Relaxed structures from a DFT study of the etch step (*N)2HfF2 + HCl(g) → (*N)HfClF2 + *NH (HCl breaking the Hf-N back bond; once the site has reacted with 1 HF; Hf in place of the reacting Si atom; the site also has a dative bond to *NH; the site also has a dative bond to *NH2) on β-Si3N4(0001) with 6.0 NH2 and 6.0 NH per nm²

They can include metastable forms, forms that only their symmetry keeps from distorting, and reference structures, such as a clean host or a free molecule. Many lattices were held, and may come from another functional. Learned potentials proposed many of the starting structures, and made any amorphous part.

A slab (1 Cl, 2 F, 45 H, 1 Hf, 68 N and 44 Si atoms), relaxed in r2SCAN+rVV10 with the first 60 atoms held:
161
Lattice="13.1581 0 0 -6.5791 11.3953 0 0 0 25" pbc="T T F"
H 10.907 0.976 6
H 6.859 1.361 6
H 1.971 1.461 6
H 4.328 4.775 6
H 0.28 5.159 6
H 8.55 5.26 6
H -2.251 8.573 6
H 6.859 8.958 6
H 1.971 9.058 6
H 4.546 1.866 6.36
H -0.657 2.727 6.36
H 9.269 3.005 6.359
H -2.033 5.664 6.36
H 5.922 6.525 6.36
H 2.689 6.803 6.359
H 4.546 9.463 6.36
H -0.657 10.323 6.36
H -3.89 10.602 6.359
N 8.772 0 7.197
Si 10.487 0.212 7.197
Si 7.731 1.379 7.197
Si 1.52 2.207 7.197
N -0.203 2.392 7.197
N 4.609 2.426 7.197
N 8.752 2.779 7.197
N 2.193 3.798 7.197
Si 3.908 4.011 7.197
Si 1.152 5.177 7.197
Si 8.099 6.006 7.197
N -1.97 6.225 7.197
N 6.376 6.191 7.197
N 2.173 6.577 7.197
N -4.386 7.597 7.197
Si -2.672 7.809 7.197
Si 7.731 8.975 7.197
Si 1.52 9.804 7.197
N -0.203 9.989 7.197
N 4.609 10.023 7.197
N -4.406 10.375 7.197
N 4.386 0 8.649
N 10.985 1.02 8.649
N 1.97 1.372 8.649
N 6.783 1.406 8.649
Si 5.059 1.591 8.649
Si -1.152 2.42 8.649
Si 9.251 3.586 8.649
N -2.193 3.799 8.649
N 4.406 4.818 8.649
N 0.203 5.205 8.649
N 8.549 5.171 8.649
Si -1.52 5.389 8.649
Si 5.427 6.218 8.649
Si 2.672 7.384 8.649
N 4.386 7.597 8.649
N -2.173 8.617 8.649
N 1.97 8.969 8.649
N 6.782 9.003 8.649
Si 5.059 9.188 8.649
Si -1.152 10.017 8.649
Si -3.908 11.183 8.649
N 8.777 0.017 10.13
Si 10.499 0.21 10.114
Si 7.733 1.402 10.108
Si 1.512 2.196 10.122
N -0.222 2.409 10.108
N 4.611 2.415 10.087
N 8.752 2.808 10.102
N 2.194 3.793 10.146
Si 3.912 4.002 10.114
Si 1.161 5.182 10.116
Si 8.073 5.997 10.104
N -1.945 6.217 10.096
N 6.353 6.189 10.102
N 2.175 6.594 10.101
N 8.77 7.579 10.133
Si -2.666 7.791 10.097
Si 7.742 8.962 10.083
Si 1.522 9.813 10.104
N -0.201 9.973 10.077
N 4.626 10.019 10.1
N -4.363 10.32 10.053
N 1.946 1.279 11.481
Si 5.059 1.563 11.526
Si -1.19 2.433 11.541
Si -1.145 9.982 11.524
Si -3.86 11.171 11.457
N 11.012 0.995 11.593
N 6.785 1.453 11.567
Si 9.23 3.628 11.56
N 10.947 3.823 11.619
N 4.408 4.783 11.586
N 0.236 5.195 11.591
N 8.515 5.201 11.576
Si -1.486 5.397 11.558
Si 5.397 6.202 11.564
Si 2.664 7.423 11.556
N 4.388 7.606 11.612
N -2.171 8.592 11.551
N 1.959 8.998 11.565
N 6.816 9.058 11.563
Si 5.077 9.185 11.556
N -2.16 11.362 11.556
N 4.357 2.338 12.877
N 8.749 2.743 12.944
N -2.036 6.251 12.932
N 6.419 6.304 12.928
N 2.191 6.563 12.945
N -0.18 10.014 12.914
N -4.327 10.422 12.937
Si 10.458 0.185 13.048
Si 7.721 1.373 13.03
N -0.267 2.509 13.041
Si 8.099 6.06 13.027
Si -2.653 7.833 13.029
Si 7.813 9.045 12.954
N 4.597 10.034 12.958
N 8.757 0.003 13.134
Si 3.899 3.996 13.081
Si 1.194 5.187 13.07
Si 1.504 9.811 13.051
N -4.379 7.656 13.195
N 2.209 3.841 13.343
H -0.36 3.455 13.441
Hf 1.856 1.785 13.486
H -2.434 5.621 13.628
H -3.545 10.325 13.593
H -0.578 10.619 13.628
H 4.615 1.881 13.75
H -0.84 1.98 13.706
H 9.477 2.765 13.655
H 2.83 6.736 13.723
H 5.929 6.703 13.735
H 4.378 9.391 13.724
N 6.742 1.352 14.442
H 5.628 4.822 14.417
N 0.127 5.149 14.427
N 8.64 5.232 14.44
N -2.217 8.724 14.436
N 10.898 0.986 14.515
N 4.669 4.515 14.51
H -0.548 5.889 14.549
N 6.956 9.35 14.538
F 0.557 0.69 14.638
H 8.321 4.28 14.56
H 1.377 8.122 14.633
H -1.241 8.926 14.608
N 1.752 9.06 14.56
H 6.766 10.369 14.593
H 6.273 2.177 14.794
H 6.093 8.792 14.803
F 3.072 1.223 14.927
H 11.78 0.754 14.961
H 2.66 9.049 15.014
H 4.197 5.165 15.126
H 7.035 0.753 15.201
H 10.159 1.025 15.205
H 0.564 4.884 15.3
H 8.536 5.751 15.303
H -2.678 8.432 15.289
H 7.639 9.163 15.274
Cl 4.609 7.697 15.432

A slab (2 F, 44 H, 1 Hf, 68 N and 44 Si atoms), relaxed in r2SCAN+rVV10 with the first 60 atoms held:
159
Lattice="13.1581 0 0 -6.5791 11.3953 0 0 0 25" pbc="T T F"
H 10.907 0.976 6
H 6.859 1.361 6
H 1.971 1.461 6
H 4.328 4.775 6
H 0.28 5.159 6
H 8.55 5.26 6
H -2.251 8.573 6
H 6.859 8.958 6
H 1.971 9.058 6
H 4.546 1.866 6.36
H -0.657 2.727 6.36
H 9.269 3.005 6.359
H -2.033 5.664 6.36
H 5.922 6.525 6.36
H 2.689 6.803 6.359
H 4.546 9.463 6.36
H -0.657 10.323 6.36
H -3.89 10.602 6.359
N 8.772 0 7.197
Si 10.487 0.212 7.197
Si 7.731 1.379 7.197
Si 1.52 2.207 7.197
N -0.203 2.392 7.197
N 4.609 2.426 7.197
N 8.752 2.779 7.197
N 2.193 3.798 7.197
Si 3.908 4.011 7.197
Si 1.152 5.177 7.197
Si 8.099 6.006 7.197
N -1.97 6.225 7.197
N 6.376 6.191 7.197
N 2.173 6.577 7.197
N -4.386 7.597 7.197
Si -2.672 7.809 7.197
Si 7.731 8.975 7.197
Si 1.52 9.804 7.197
N -0.203 9.989 7.197
N 4.609 10.023 7.197
N -4.406 10.375 7.197
N 4.386 0 8.649
N 10.985 1.02 8.649
N 1.97 1.372 8.649
N 6.783 1.406 8.649
Si 5.059 1.591 8.649
Si -1.152 2.42 8.649
Si 9.251 3.586 8.649
N -2.193 3.799 8.649
N 4.406 4.818 8.649
N 0.203 5.205 8.649
N 8.549 5.171 8.649
Si -1.52 5.389 8.649
Si 5.427 6.218 8.649
Si 2.672 7.384 8.649
N 4.386 7.597 8.649
N -2.173 8.617 8.649
N 1.97 8.969 8.649
N 6.782 9.003 8.649
Si 5.059 9.188 8.649
Si -1.152 10.017 8.649
Si -3.908 11.183 8.649
N 8.776 0.009 10.128
Si 10.496 0.207 10.109
Si 7.735 1.395 10.104
Si 1.513 2.194 10.125
N -0.223 2.409 10.109
N 4.617 2.416 10.092
N 8.75 2.804 10.099
N 2.193 3.791 10.144
Si 3.91 4 10.108
Si 1.16 5.181 10.11
Si 8.076 6.002 10.099
N -1.948 6.223 10.091
N 6.353 6.184 10.098
N 2.179 6.59 10.098
N 8.77 7.581 10.125
Si -2.67 7.799 10.096
Si 7.741 8.966 10.096
Si 1.518 9.807 10.103
N -0.206 9.979 10.084
N 4.622 10.016 10.099
N -4.359 10.325 10.063
N 1.945 1.285 11.491
Si 5.07 1.576 11.54
Si -1.205 2.44 11.531
N -2.181 8.608 11.547
Si -1.144 9.989 11.539
Si -3.87 11.167 11.481
N 10.985 1.013 11.579
N 6.793 1.435 11.56
Si 9.224 3.627 11.555
N 10.939 3.831 11.618
N 4.392 4.795 11.575
N 0.223 5.193 11.578
N 8.514 5.198 11.567
Si -1.497 5.406 11.553
Si 5.404 6.197 11.559
Si 2.672 7.41 11.555
N 4.395 7.599 11.633
N 1.964 8.983 11.557
N 6.82 9.046 11.566
Si 5.093 9.183 11.551
N -2.163 11.374 11.604
N 4.463 2.409 12.898
N 8.738 2.744 12.94
N -2.032 6.27 12.926
N 6.421 6.257 12.935
N 2.191 6.533 12.941
N -0.156 9.985 12.922
N 4.6 10.062 12.923
Si 10.458 0.194 13.036
Si 7.72 1.367 13.022
N -0.308 2.494 13.046
Si 3.863 4.015 13.048
Si 1.177 5.158 13.049
Si 8.116 6.07 13.013
Si -2.674 7.848 13.022
Si 7.745 9.053 13.038
Si 1.534 9.801 13.037
N -4.389 10.461 12.976
N 8.759 0.003 13.14
N -4.387 7.665 13.173
N 2.178 3.796 13.312
H -0.374 3.445 13.443
Hf 1.771 1.74 13.508
H -2.427 5.638 13.622
H 2.947 6.497 13.624
H 6.025 6.874 13.641
H -3.611 10.344 13.633
H -0.55 10.58 13.647
H -0.92 1.992 13.703
H 9.449 2.796 13.664
H 4.517 1.866 13.756
H 4.735 9.528 13.774
N 6.755 1.319 14.444
N 4.43 4.858 14.444
N 0.11 5.125 14.408
N 8.672 5.238 14.424
N -2.235 8.74 14.426
N 10.922 0.954 14.515
H 5.42 5.036 14.538
H -0.548 5.882 14.532
N 1.883 9.038 14.531
N 6.778 9.069 14.48
H 8.31 4.308 14.585
H 1.734 8.039 14.583
H -1.259 8.894 14.639
F 0.543 0.765 14.768
H 6.225 2.116 14.764
H 6.597 10.019 14.798
H 11.818 0.736 14.944
F 3.093 1.373 14.937
H 2.724 9.295 15.029
H 7.1 0.77 15.218
H 10.195 1.065 15.206
H 7.244 8.578 15.235
H 4.024 4.528 15.31
H 0.541 4.849 15.28
H 8.666 5.784 15.276
H -2.771 8.542 15.259

A slab (1 Cl, 2 F, 45 H, 1 Hf, 68 N and 44 Si atoms), relaxed in r2SCAN+rVV10 with the first 60 atoms held:
161
Lattice="13.1581 0 0 -6.5791 11.3953 0 0 0 25" pbc="T T F"
H 10.907 0.976 6
H 6.859 1.361 6
H 1.971 1.461 6
H 4.328 4.775 6
H 0.28 5.159 6
H 8.55 5.26 6
H -2.251 8.573 6
H 6.859 8.958 6
H 1.971 9.058 6
H 4.546 1.866 6.36
H -0.657 2.727 6.36
H 9.269 3.005 6.359
H -2.033 5.664 6.36
H 5.922 6.525 6.36
H 2.689 6.803 6.359
H 4.546 9.463 6.36
H -0.657 10.323 6.36
H -3.89 10.602 6.359
N 8.772 0 7.197
Si 10.487 0.212 7.197
Si 7.731 1.379 7.197
Si 1.52 2.207 7.197
N -0.203 2.392 7.197
N 4.609 2.426 7.197
N 8.752 2.779 7.197
N 2.193 3.798 7.197
Si 3.908 4.011 7.197
Si 1.152 5.177 7.197
Si 8.099 6.006 7.197
N -1.97 6.225 7.197
N 6.376 6.191 7.197
N 2.173 6.577 7.197
N -4.386 7.597 7.197
Si -2.672 7.809 7.197
Si 7.731 8.975 7.197
Si 1.52 9.804 7.197
N -0.203 9.989 7.197
N 4.609 10.023 7.197
N -4.406 10.375 7.197
N 4.386 0 8.649
N 10.985 1.02 8.649
N 1.97 1.372 8.649
N 6.783 1.406 8.649
Si 5.059 1.591 8.649
Si -1.152 2.42 8.649
Si 9.251 3.586 8.649
N -2.193 3.799 8.649
N 4.406 4.818 8.649
N 0.203 5.205 8.649
N 8.549 5.171 8.649
Si -1.52 5.389 8.649
Si 5.427 6.218 8.649
Si 2.672 7.384 8.649
N 4.386 7.597 8.649
N -2.173 8.617 8.649
N 1.97 8.969 8.649
N 6.782 9.003 8.649
Si 5.059 9.188 8.649
Si -1.152 10.017 8.649
Si -3.908 11.183 8.649
N 8.776 0.019 10.134
Si 10.499 0.211 10.115
Si 7.73 1.404 10.11
Si 1.513 2.193 10.123
N -0.221 2.409 10.108
N 4.608 2.414 10.089
N 8.751 2.808 10.102
N 2.196 3.792 10.144
Si 3.912 4.003 10.116
Si 1.162 5.182 10.113
Si 8.075 5.997 10.104
N -1.948 6.215 10.095
N 6.354 6.19 10.1
N 2.178 6.594 10.102
N 8.77 7.579 10.133
Si -2.666 7.79 10.096
Si 7.743 8.963 10.082
Si 1.523 9.814 10.104
N -0.199 9.97 10.077
N 4.625 10.02 10.099
N -4.36 10.316 10.051
N 1.942 1.269 11.477
Si 5.048 1.553 11.525
Si -1.187 2.432 11.543
Si -1.144 9.975 11.522
Si -3.861 11.167 11.456
N -2.159 11.35 11.548
N 11.012 0.994 11.595
N 6.778 1.456 11.569
Si 9.233 3.629 11.558
N 10.95 3.821 11.618
N 4.421 4.78 11.595
N 0.234 5.201 11.585
N 8.519 5.202 11.573
Si -1.486 5.394 11.556
Si 5.404 6.207 11.564
Si 2.666 7.425 11.556
N 4.389 7.607 11.611
N -2.166 8.584 11.552
N 1.959 9 11.566
N 6.818 9.065 11.564
Si 5.078 9.187 11.556
N 4.305 2.291 12.887
N 8.751 2.744 12.937
N -2.033 6.241 12.936
N 6.42 6.31 12.925
N 2.194 6.564 12.945
N -0.18 10.015 12.915
N -4.312 10.417 12.945
Si 7.72 1.382 13.029
N -0.262 2.506 13.044
Si 8.094 6.052 13.029
Si -2.651 7.822 13.027
Si 7.819 9.04 12.953
N 4.591 10.035 12.958
N 8.752 0.008 13.143
Si 10.455 0.189 13.05
Si 3.911 3.979 13.068
Si 1.199 5.185 13.057
Si 1.505 9.813 13.052
N -4.376 7.649 13.192
N 2.207 3.834 13.289
H -0.352 3.453 13.444
Hf 1.859 1.794 13.49
H -2.436 5.607 13.626
H -3.513 10.281 13.573
H -0.586 10.609 13.633
H 4.688 1.883 13.739
H -0.842 1.979 13.708
H 9.444 2.815 13.676
H 2.829 6.726 13.728
H 5.945 6.693 13.745
H 4.367 9.389 13.718
N 6.722 1.415 14.431
N 0.141 5.138 14.422
N 8.639 5.226 14.444
N -2.211 8.714 14.437
N 10.911 0.982 14.516
N 4.732 4.434 14.511
H -0.536 5.876 14.55
N 6.955 9.341 14.534
F 0.572 0.661 14.622
H 8.208 4.323 14.597
H 1.405 8.11 14.623
H -1.231 8.902 14.601
N 1.756 9.058 14.56
H 6.763 10.36 14.586
H 6.357 2.307 14.751
H 4.853 5.41 14.765
H 6.096 8.777 14.791
H 11.788 0.733 14.962
H 2.658 9.07 15.024
F 3.012 1.496 15.064
H 6.991 0.834 15.213
H 10.176 1.06 15.205
H 4.252 3.993 15.295
H 0.589 4.879 15.292
H 8.547 5.783 15.286
H -2.653 8.387 15.287
H 7.637 9.157 15.271
Cl 4.619 7.649 15.415

A slab (2 F, 44 H, 1 Hf, 68 N and 44 Si atoms), relaxed in r2SCAN+rVV10 with the first 60 atoms held:
159
Lattice="13.1581 0 0 -6.5791 11.3953 0 0 0 25" pbc="T T F"
H 10.907 0.976 6
H 6.859 1.361 6
H 1.971 1.461 6
H 4.328 4.775 6
H 0.28 5.159 6
H 8.55 5.26 6
H -2.251 8.573 6
H 6.859 8.958 6
H 1.971 9.058 6
H 4.546 1.866 6.36
H -0.657 2.727 6.36
H 9.269 3.005 6.359
H -2.033 5.664 6.36
H 5.922 6.525 6.36
H 2.689 6.803 6.359
H 4.546 9.463 6.36
H -0.657 10.323 6.36
H -3.89 10.602 6.359
N 8.772 0 7.197
Si 10.487 0.212 7.197
Si 7.731 1.379 7.197
Si 1.52 2.207 7.197
N -0.203 2.392 7.197
N 4.609 2.426 7.197
N 8.752 2.779 7.197
N 2.193 3.798 7.197
Si 3.908 4.011 7.197
Si 1.152 5.177 7.197
Si 8.099 6.006 7.197
N -1.97 6.225 7.197
N 6.376 6.191 7.197
N 2.173 6.577 7.197
N -4.386 7.597 7.197
Si -2.672 7.809 7.197
Si 7.731 8.975 7.197
Si 1.52 9.804 7.197
N -0.203 9.989 7.197
N 4.609 10.023 7.197
N -4.406 10.375 7.197
N 4.386 0 8.649
N 10.985 1.02 8.649
N 1.97 1.372 8.649
N 6.783 1.406 8.649
Si 5.059 1.591 8.649
Si -1.152 2.42 8.649
Si 9.251 3.586 8.649
N -2.193 3.799 8.649
N 4.406 4.818 8.649
N 0.203 5.205 8.649
N 8.549 5.171 8.649
Si -1.52 5.389 8.649
Si 5.427 6.218 8.649
Si 2.672 7.384 8.649
N 4.386 7.597 8.649
N -2.173 8.617 8.649
N 1.97 8.969 8.649
N 6.782 9.003 8.649
Si 5.059 9.188 8.649
Si -1.152 10.017 8.649
Si -3.908 11.183 8.649
N 8.776 0.009 10.129
Si 10.496 0.207 10.109
Si 7.735 1.395 10.104
Si 1.513 2.193 10.126
N -0.223 2.409 10.108
N 4.618 2.416 10.092
N 8.749 2.804 10.1
N 2.193 3.791 10.144
Si 3.91 4 10.108
Si 1.16 5.181 10.111
Si 8.076 6.002 10.099
N -1.947 6.223 10.092
N 6.353 6.184 10.098
N 2.179 6.59 10.098
N 8.77 7.58 10.125
Si -2.67 7.799 10.096
Si 7.742 8.966 10.096
Si 1.518 9.807 10.102
N -0.205 9.979 10.084
N 4.622 10.017 10.099
N -4.358 10.324 10.062
N 1.946 1.284 11.491
Si 5.069 1.575 11.539
Si -1.204 2.44 11.531
N -2.18 8.608 11.547
Si -1.144 9.989 11.538
Si -3.87 11.167 11.481
N 10.985 1.014 11.58
N 6.792 1.435 11.56
Si 9.224 3.627 11.556
N 10.939 3.831 11.619
N 4.393 4.794 11.575
N 0.224 5.193 11.579
N 8.514 5.198 11.567
Si -1.497 5.406 11.554
Si 5.404 6.198 11.559
Si 2.673 7.41 11.555
N 4.395 7.6 11.633
N 1.964 8.982 11.557
N 6.821 9.046 11.566
Si 5.093 9.184 11.55
N -2.163 11.373 11.603
N 4.456 2.405 12.897
N 8.738 2.744 12.941
N -2.032 6.27 12.927
N 6.422 6.26 12.935
N 2.193 6.532 12.942
N -0.155 9.986 12.922
N 4.601 10.063 12.922
Si 10.458 0.194 13.036
Si 7.72 1.368 13.022
N -0.306 2.494 13.045
Si 3.864 4.013 13.047
Si 1.178 5.158 13.05
Si 8.116 6.071 13.014
Si -2.673 7.848 13.022
Si 7.745 9.053 13.038
Si 1.535 9.802 13.037
N -4.389 10.461 12.976
N 8.759 0.004 13.141
N -4.386 7.666 13.173
N 2.179 3.798 13.314
H -0.373 3.444 13.442
Hf 1.775 1.741 13.508
H -2.428 5.638 13.622
H 2.952 6.492 13.622
H 6.028 6.883 13.636
H -3.61 10.343 13.633
H -0.551 10.58 13.646
H -0.915 1.99 13.703
H 9.45 2.795 13.664
H 4.521 1.865 13.756
H 4.722 9.523 13.772
N 6.755 1.32 14.444
N 4.437 4.855 14.44
N 0.111 5.126 14.41
N 8.671 5.239 14.425
N -2.234 8.743 14.425
N 10.922 0.952 14.516
H 5.427 5.042 14.522
H -0.547 5.883 14.534
N 1.892 9.039 14.529
N 6.777 9.066 14.478
H 8.309 4.308 14.585
H 1.763 8.038 14.581
H -1.258 8.895 14.637
F 0.545 0.769 14.769
H 6.228 2.118 14.768
H 6.587 10.015 14.795
H 11.819 0.736 14.945
F 3.093 1.369 14.939
H 2.718 9.321 15.035
H 7.093 0.762 15.215
H 10.196 1.068 15.207
H 7.245 8.579 15.234
H 4.041 4.524 15.311
H 0.545 4.852 15.281
H 8.66 5.785 15.277
H -2.769 8.544 15.259

A slab (1 Cl, 2 F, 45 H, 1 Hf, 68 N and 44 Si atoms), relaxed in r2SCAN+rVV10 with the first 60 atoms held:
161
Lattice="13.1581 0 0 -6.5791 11.3953 0 0 0 25" pbc="T T F"
H 10.907 0.976 6
H 6.859 1.361 6
H 1.971 1.461 6
H 4.328 4.775 6
H 0.28 5.159 6
H 8.55 5.26 6
H -2.251 8.573 6
H 6.859 8.958 6
H 1.971 9.058 6
H 4.546 1.866 6.36
H -0.657 2.727 6.36
H 9.269 3.005 6.359
H -2.033 5.664 6.36
H 5.922 6.525 6.36
H 2.689 6.803 6.359
H 4.546 9.463 6.36
H -0.657 10.323 6.36
H -3.89 10.602 6.359
N 8.772 0 7.197
Si 10.487 0.212 7.197
Si 7.731 1.379 7.197
Si 1.52 2.207 7.197
N -0.203 2.392 7.197
N 4.609 2.426 7.197
N 8.752 2.779 7.197
N 2.193 3.798 7.197
Si 3.908 4.011 7.197
Si 1.152 5.177 7.197
Si 8.099 6.006 7.197
N -1.97 6.225 7.197
N 6.376 6.191 7.197
N 2.173 6.577 7.197
N -4.386 7.597 7.197
Si -2.672 7.809 7.197
Si 7.731 8.975 7.197
Si 1.52 9.804 7.197
N -0.203 9.989 7.197
N 4.609 10.023 7.197
N -4.406 10.375 7.197
N 4.386 0 8.649
N 10.985 1.02 8.649
N 1.97 1.372 8.649
N 6.783 1.406 8.649
Si 5.059 1.591 8.649
Si -1.152 2.42 8.649
Si 9.251 3.586 8.649
N -2.193 3.799 8.649
N 4.406 4.818 8.649
N 0.203 5.205 8.649
N 8.549 5.171 8.649
Si -1.52 5.389 8.649
Si 5.427 6.218 8.649
Si 2.672 7.384 8.649
N 4.386 7.597 8.649
N -2.173 8.617 8.649
N 1.97 8.969 8.649
N 6.782 9.003 8.649
Si 5.059 9.188 8.649
Si -1.152 10.017 8.649
Si -3.908 11.183 8.649
N 8.776 0.019 10.137
Si 10.498 0.213 10.114
Si 7.729 1.405 10.111
Si 1.514 2.191 10.126
N -0.222 2.408 10.107
N 4.609 2.414 10.087
N 8.752 2.808 10.104
N 2.196 3.792 10.146
Si 3.912 4.002 10.117
Si 1.161 5.181 10.115
Si 8.076 5.998 10.105
N -1.947 6.215 10.096
N 6.354 6.191 10.1
N 2.176 6.594 10.101
N 8.768 7.581 10.134
Si -2.667 7.789 10.097
Si 7.742 8.965 10.082
Si 1.522 9.814 10.104
N -0.2 9.968 10.078
N 4.622 10.021 10.095
N -4.36 10.316 10.051
N 1.942 1.269 11.48
Si 5.048 1.55 11.521
Si -1.183 2.434 11.545
Si 5.075 9.181 11.541
Si -1.146 9.972 11.522
Si -3.864 11.167 11.458
N -2.161 11.348 11.547
N 11.017 0.991 11.596
N 6.777 1.454 11.568
Si 9.234 3.633 11.56
N -2.207 3.822 11.619
N 4.424 4.78 11.595
N 0.237 5.202 11.589
N 8.52 5.205 11.575
Si -1.484 5.396 11.559
Si 5.406 6.206 11.564
Si 2.663 7.424 11.556
N 4.387 7.606 11.606
N -2.169 8.582 11.554
N 1.959 9.001 11.568
N 6.816 9.072 11.562
N 4.308 2.29 12.88
N 8.751 2.743 12.933
N -2.032 6.245 12.938
N 6.418 6.315 12.923
N 2.197 6.565 12.948
N -0.182 10.008 12.915
N -4.314 10.417 12.948
Si 10.441 0.199 13.048
Si 7.713 1.388 13.032
N -0.252 2.504 13.039
Si 8.091 6.054 13.034
Si -2.652 7.825 13.034
Si 7.82 9.039 12.958
N 4.559 10.023 12.951
Si 3.924 3.977 13.071
Si 1.204 5.183 13.062
Si 1.5 9.813 13.054
N 8.743 0.011 13.153
N -4.378 7.653 13.2
N 2.22 3.84 13.301
H -0.346 3.447 13.447
Hf 1.88 1.796 13.5
H -2.426 5.61 13.633
H 4.219 9.35 13.646
H -3.511 10.281 13.571
H -0.599 10.577 13.645
H 4.687 1.876 13.731
H -0.818 1.968 13.705
H 9.416 2.847 13.693
H 2.852 6.709 13.72
H 5.937 6.677 13.751
H 6.027 9.971 14.054
N 6.719 1.431 14.434
N 0.143 5.136 14.424
N 8.629 5.227 14.449
N -2.217 8.722 14.437
N 6.812 9.391 14.424
N 10.937 0.957 14.514
N 4.765 4.41 14.509
H 8.167 4.342 14.621
H -0.531 5.877 14.552
H 1.513 8.085 14.623
H -1.24 8.879 14.645
N 1.787 9.057 14.554
F 0.618 0.717 14.67
H 6.345 2.324 14.742
H 4.865 5.384 14.788
H 11.832 0.722 14.936
H 6.311 8.619 14.928
F 3.072 1.47 15.044
H 2.65 9.169 15.07
H 7.327 10.002 15.062
H 6.981 0.855 15.221
H 10.224 1.057 15.222
H 4.297 3.944 15.286
H 0.59 4.877 15.294
H 8.561 5.799 15.284
H -2.731 8.484 15.275
Cl 4.644 7.567 15.443

A slab (2 F, 44 H, 1 Hf, 68 N and 44 Si atoms), relaxed in r2SCAN+rVV10 with the first 60 atoms held:
159
Lattice="13.1581 0 0 -6.5791 11.3953 0 0 0 25" pbc="T T F"
H 10.907 0.976 6
H 6.859 1.361 6
H 1.971 1.461 6
H 4.328 4.775 6
H 0.28 5.159 6
H 8.55 5.26 6
H -2.251 8.573 6
H 6.859 8.958 6
H 1.971 9.058 6
H 4.546 1.866 6.36
H -0.657 2.727 6.36
H 9.269 3.005 6.359
H -2.033 5.664 6.36
H 5.922 6.525 6.36
H 2.689 6.803 6.359
H 4.546 9.463 6.36
H -0.657 10.323 6.36
H -3.89 10.602 6.359
N 8.772 0 7.197
Si 10.487 0.212 7.197
Si 7.731 1.379 7.197
Si 1.52 2.207 7.197
N -0.203 2.392 7.197
N 4.609 2.426 7.197
N 8.752 2.779 7.197
N 2.193 3.798 7.197
Si 3.908 4.011 7.197
Si 1.152 5.177 7.197
Si 8.099 6.006 7.197
N -1.97 6.225 7.197
N 6.376 6.191 7.197
N 2.173 6.577 7.197
N -4.386 7.597 7.197
Si -2.672 7.809 7.197
Si 7.731 8.975 7.197
Si 1.52 9.804 7.197
N -0.203 9.989 7.197
N 4.609 10.023 7.197
N -4.406 10.375 7.197
N 4.386 0 8.649
N 10.985 1.02 8.649
N 1.97 1.372 8.649
N 6.783 1.406 8.649
Si 5.059 1.591 8.649
Si -1.152 2.42 8.649
Si 9.251 3.586 8.649
N -2.193 3.799 8.649
N 4.406 4.818 8.649
N 0.203 5.205 8.649
N 8.549 5.171 8.649
Si -1.52 5.389 8.649
Si 5.427 6.218 8.649
Si 2.672 7.384 8.649
N 4.386 7.597 8.649
N -2.173 8.617 8.649
N 1.97 8.969 8.649
N 6.782 9.003 8.649
Si 5.059 9.188 8.649
Si -1.152 10.017 8.649
Si -3.908 11.183 8.649
N 8.776 0.009 10.128
Si 10.496 0.208 10.109
Si 7.735 1.395 10.104
Si 1.513 2.193 10.125
N -0.223 2.409 10.109
N 4.618 2.416 10.092
N 8.749 2.804 10.1
N 2.193 3.791 10.144
Si 3.909 4 10.108
Si 1.16 5.181 10.11
Si 8.076 6.002 10.099
N -1.948 6.223 10.091
N 6.353 6.183 10.098
N 2.179 6.59 10.098
N 8.77 7.58 10.124
Si -2.67 7.799 10.096
Si 7.741 8.966 10.096
Si 1.518 9.807 10.102
N -0.205 9.979 10.084
N 4.622 10.017 10.099
N -4.358 10.324 10.062
N 1.946 1.283 11.491
Si 5.07 1.575 11.539
Si -1.205 2.44 11.531
N -2.18 8.607 11.547
Si -1.143 9.988 11.539
Si -3.869 11.167 11.481
N 10.984 1.015 11.579
N 6.793 1.435 11.56
Si 9.223 3.627 11.556
N 10.938 3.832 11.619
N 4.393 4.794 11.575
N 0.224 5.193 11.579
N 8.513 5.198 11.567
Si -1.497 5.406 11.554
Si 5.404 6.197 11.558
Si 2.674 7.41 11.555
N 4.396 7.599 11.631
N 1.965 8.982 11.556
N 6.821 9.045 11.567
Si 5.093 9.184 11.55
N -2.162 11.373 11.603
N 4.458 2.405 12.898
N 8.737 2.744 12.942
N -2.032 6.27 12.927
N 6.421 6.261 12.935
N 2.194 6.532 12.94
N -0.155 9.984 12.923
N 4.601 10.062 12.922
Si 10.458 0.193 13.035
Si 7.72 1.367 13.022
N -0.308 2.494 13.047
Si 3.862 4.013 13.047
Si 1.178 5.159 13.049
Si 8.115 6.071 13.013
Si -2.673 7.848 13.022
Si 7.747 9.054 13.038
Si 1.536 9.801 13.037
N -4.387 10.461 12.976
N 8.759 0.003 13.139
N -4.386 7.665 13.172
N 2.178 3.797 13.312
H -0.373 3.445 13.442
Hf 1.773 1.74 13.507
H -2.427 5.638 13.623
H 2.95 6.495 13.624
H 6.023 6.879 13.638
H -3.607 10.342 13.631
H -0.549 10.579 13.647
H -0.919 1.992 13.704
H 9.448 2.797 13.666
H 4.518 1.865 13.756
H 4.776 9.545 13.777
N 6.755 1.317 14.444
N 4.435 4.856 14.441
N 0.113 5.129 14.41
N 8.67 5.24 14.426
N -2.237 8.742 14.427
N 10.924 0.952 14.515
H 5.427 5.033 14.521
H -0.544 5.886 14.532
N 1.887 9.039 14.532
N 6.781 9.08 14.48
H 8.306 4.311 14.59
H 1.734 8.04 14.581
H -1.262 8.895 14.642
F 0.544 0.757 14.761
H 6.227 2.113 14.767
H 6.633 10.033 14.809
H 11.819 0.728 14.943
F 3.09 1.374 14.941
H 2.742 9.285 15.01
H 7.096 0.76 15.215
H 10.197 1.056 15.208
H 7.222 8.562 15.231
H 4.041 4.52 15.31
H 0.549 4.859 15.281
H 8.661 5.789 15.276
H -2.775 8.542 15.258
